Computed values

In3Ga2Al2As7 (P1), neutral In vacancy (site 1 of 3), 28-atom cell; HSE; calculated largest E_g near the Fermi energy 0.924 eV; calculated E_gap (HOMO-LUMO) 0.000 eV